{"formula": "CeAgO(AsO4)", "sg": "C2/c", "xc": "r²SCAN shifted to the HSE06 gap", "refractive index along a* (λ = 589 nm)": 1.89, "nb(589 nm)": 1.97, "RI at 589 nm (along c)": 2.07}